Task: estimate the hybrid DFT (HSE06) result for the silicon–vacancy complex (SiB–VB) in cubic boron nitride (charge 0, spin 1, about Cs symmetry, nucleus: B with 4 N at 1.52 to 1.59 Å, 3.06 Å from the atom with the most spin, mean of 2 alike) (remark: in a test radical the isotropic part was over 25% off the all-electron value).
Answer: isotropic ¹¹B hyperfine coupling constant -6.01 MHz and axial part b of the boron-11 hyperfine tensor (where A∥ = a + 2b) 1.27 MHz